LDA predicts that SiC (silicon carbide) (space group Pmma, #51) has a lowest optical-branch frequency at the BZ center (negative for an imaginary mode) of 277.0 cm-1. LDA gives Ni4N (tetranickel nitride) (space group P-43m, #215) (+2% biaxial strain in the (001) plane) an average DOS within approximately ±0.2 eV of the Fermi level of 0.853 states/eV per atom, a strain energy of 0.369 meV atom⁻¹ and a direction-averaged in-plane stress σip (positive for tension) of 0.336 GPa. PBE gives HfGeTi2O8 (space group Pmm2, #25) (on the lattice of HfZrTi2O8) a theoretical smallest direct gap of 1.328 eV. LDA gives Li2ZrMoO4 (space group P-6m2, #187) (remark: doubtful: it includes the strain energy of another functional's geometry) a formation energy from the elements of -2.46 eV per atom. PBE gives ordered Si0.5Ge0.25Sn0.25 (space group P-4m2, #115) (+0.75% biaxial strain in the (001) plane) a strain energy of 0.920 meV atom⁻¹ and a direction-averaged in-plane stress σip (positive for tension) of 0.847 GPa. GFN1-xTB (tight binding) gives MoSSe (space group P-6m2, #187) (+3% biaxial strain in the (0001) plane, other dimensions held) (remark: doubtful: it relaxed to a cell whose proportions differ from the given one's by over 8%) a strain energy of 17.54 meV atom⁻¹ and a direction-averaged in-plane stress σip (positive for tension) of 4.670 GPa. PET-MAD-S 1.6 (machine-learned potential) gives Ge2SiN4 (space group Cc, #9) (-1.5% biaxial strain in the (100) plane) an average volume per atom of 10.4 Å3/atom. PBEsol gives MnFePtNi9 (space group Amm2, #38) (-1.2% biaxial strain in the (001) plane) an average volume per atom of 10.9 Å3/atom. HSE06@PBE predicts that InAlO3 (space group R3m) has a theoretical smallest direct gap of 4.120 eV. PBEsol gives antiperovskite Fe3ZnC (-0.8% biaxial strain in the (001) plane) an average DOS within approximately ±0.2 eV of the Fermi level of 0.685 states/eV per atom, a spin polarisation in the vicinity of the Fermi level of -69.23 %, a maximum local spin moment of 1.468 μ_B, a strain energy of 2.229 meV atom⁻¹ and a direction-averaged in-plane stress σip (positive for tension) of -4.402 GPa. PET-MAD-S 1.6 (machine-learned potential) predicts that HgCuAs (space group P4/nmm, #129) (at 1.5 GPa) has an average volume per atom of 18.1 Å3/atom. r2SCAN+D3(BJ)-ATM gives Sc2GeSiO7 (space group Cm, #8) a CBM effective mass of 2.16 m0.